First-principles data

AlVO4 (space group Cmcm) by harmonic phonons in HSE06 (as a correction to r2SCAN's) → root-mean-square displacement of V along one axis at 298 K by HSE06 0.057 Å, mean frequency of V's vibrations by HSE06 437 cm⁻¹
VSiO(PO4)2 (space group P4/ncc) by harmonic phonons in HSE06 (with PBEsol+U's Born charges) → root-mean-square displacement of V along one axis at 298 K by HSE06 0.077 Å, mean frequency of V's vibrations by HSE06 351 cm⁻¹